- RhLa5Te4 (space group C2/m): r2SCAN+rVV10 (remark: the magnetic order is undecided) magnetic moment 0.03 μB/atom
- CaScS2 (space group R-3m): r2SCAN magnetic moment 0.00 μB/atom
- InNi3N (space group Pm-3m): r2SCAN magnetic moment 0.00 μB/atom
- silver thioarsenate (Ag3AsS4) (space group Pmn21): r2SCAN magnetic moment 0.00 μB/atom
- molybdenum trioxide (MoO3) (space group I-42d): r2SCAN+U magnetic moment 0.00 μB/atom
- Cr3Co2O12 (space group P213): r2SCAN magnetic moment 0.00 μB/atom
- titanium monoxide (TiO) (space group Pm-3m): r2SCAN magnetic moment 0.20 μB/atom
- Sc7Y3O14 (space group Amm2): r2SCAN magnetic moment 0.00 μB/atom
- SnAl7Cu24 (space group Imm2): r2SCAN magnetic moment 0.00 μB/atom
- LiCu3S2 (space group Pn-3m): r2SCAN magnetic moment 0.00 μB/atom
- Sc2Cu2Sr3O5Te2 (space group I4/mmm): r2SCAN magnetic moment 0.00 μB/atom
- Cd4Te2SeS (space group I-4): r2SCAN+rVV10 magnetic moment 0.00 μB/atom
- Zr2N2Te (space group C2/c): r2SCAN+rVV10 magnetic moment 0.00 μB/atom
- Ac5Ge3 (space group P63/mcm): r2SCAN+rVV10 (remark: the magnetic order is undecided) magnetic moment 0.08 μB/atom
- KXe34F (space group P-6m2): rev-vdW-DF2 magnetic moment 0.00 μB/atom
- LuVO4 (space group C2/m): r2SCAN+rVV10 magnetic moment 0.00 μB/atom
- Pd6Th2B (space group Fm-3m): r2SCAN magnetic moment 0.00 μB/atom
- Ta3ZnS6 (space group P21/m): PBEsol magnetic moment 0.00 μB/atom
- BaAg16In16Se16S15 (space group P2): HSEsol magnetic moment 0.00 μB/atom
- β-copper pyrovanadate: r2SCAN+U+rVV10 magnetic moment 0.00 μB/atom
- Hg2Nb2O7 (space group Fd-3m): r2SCAN+rVV10 magnetic moment 0.00 μB/atom
- Zn2Ca2KC6Cl (space group P3m1): r2SCAN+rVV10 magnetic moment 0.00 μB/atom
- Rh2Ga27In3O48 (space group P1): r2SCANh magnetic moment 0.00 μB/atom
- FeTiB6 (space group Pmn21): r2SCAN magnetic moment 0.00 μB/atom